Simulation summary

Calculations on the breaking of the Sn-O bond in a cluster model of SnO2, Sn(OH)3-OSn(OH)3, on reaction with F⁻ in the aqueous phase (extra explicit waters: 4, etchant: 1 M, path: new group binds to the metal first) with ωB97M-V/SMD//B3LYP-D4 (remark: this method missed its lab check; includes the metal's uptake of water; the metal may hold too few waters; forms with a further bridge, which can be much lower, were left out) yield a ΔG(separated reactants → reactant complex) at 25 °C of -97.1 kJ mol⁻¹, a G(TS1) − G(separated reactants) for Sn–F formation at 25 °C of -67.8 kJ mol⁻¹, a ΔG(INT) relative to isolated reactants (bond unbroken, new metal-bound group other than H₂O, T = 25 °C) of -137.2 kJ mol⁻¹, a ΔG‡(TS2) with respect to the separated reactants for Sn–O bond scission at 25 °C of -81.4 kJ mol⁻¹ and a relative free energy of the product complex (PC) at 25 °C, with the sum of the isolated reactants set to zero of -112.4 kJ mol⁻¹.
With HSE, we obtain for a regular Si atom (as a self-trapping site) near the interface of HfO2/SiO2 on Si(110) (0.9 Å into the amorphous SiO2 from interface 2, the first interface of SiO2 with HfO2, at a site bonded to 4 O) (remark: one site in one model) a net spin moment, q = 0 of 0.00 μ_B.
With optB88-vdW//rev-vdW-DF2, we obtain for the reaction Mo(CH2CHCH2)Cp(CO)2* → MoCp(CO)2* + CH2CHCH2* on Mo(321) precovered with 10.8 H per nm² (1.67 nm² cell) (remark: the same calculation in rev-vdW-DF2 missed its lab check on clean surfaces' barriers; the clean surface was searched harder than the layer; the clean surface's value is doubtful; it binds differently on the clean surface) a TS energy shift, covered minus clean surface, gas-referenced of 2.66 eV.
With PBEsol at r²SCAN's lattice, we obtain for the F_{i}–V_{Si} pair in 4H-SiC (P63mc) (4H host, defect with charge -1 and Cs point-group symmetry) (remark: the ground state's spin is unsure) a F-C bond distance at the defect site of 1.436 Å.
Calculations on Mn_{Al} in sapphire (Al2O3) (charge 0, spin 2, about C1 symmetry, nucleus: O with 3 Al at 1.87 to 2.00 Å and 1 Mn at 1.88 Å, 1.88 Å from the atom with the most spin) with DD-PBE0 on HSE06 geometries (remark: the sign means little, as η is near 1) yield a nuclear quadrupole coupling constant of ¹⁷O of 2.89 MHz.
Calculations on gaseous Ni(PF3)2 (name: bis(trifluorophosphine)nickel) with binary-encounter-Bethe (BEB) theory on G0W0 levels//ωB97X-D3(BJ) (remark: not checked against measurements) yield a rate coefficient for ionization by electron impact (Maxwell–Boltzmann distribution, k_BT_e = 2 eV) of 4.7e-16 m³/s, a rate coefficient for ionization by electron impact (Maxwell–Boltzmann distribution, k_BT_e = 3 eV) of 2.9e-15 m³/s, a rate coefficient for ionization by electron impact (Maxwell–Boltzmann distribution, k_BT_e = 5 eV) of 1.6e-14 m³/s and a rate coefficient for ionization by electron impact (Maxwell–Boltzmann distribution, k_BT_e = 10 eV) of 8.7e-14 m³/s.
With detailed balance with unit sticking on r²SCAN+rVV10//rev-vdW-DF2, we obtain for HBr adsorbed on Sc/Si-terminated ScSi(010) (axes c < a < b) (remark: the same calculation in rev-vdW-DF2 missed its lab check on binding energies; some starts fell apart, so it may be short-lived) a log10 of the thermal desorption rate constant k_des in s⁻¹ at 200 °C of 10.0, a log10 of the thermal desorption rate constant k_des in s⁻¹ at 300 °C of 10.7 and a log10 of the thermal desorption rate constant k_des in s⁻¹ at 400 °C of 11.2.
With r²SCAN+rVV10//rev-vdW-DF2, we obtain for the reaction SiICH3* → SiCH3* + I* on Si-terminated Mo5Si3(110) (remark: not checked against measurements) an energy change of the surface reaction, each species adsorbed on its own of -0.74 eV.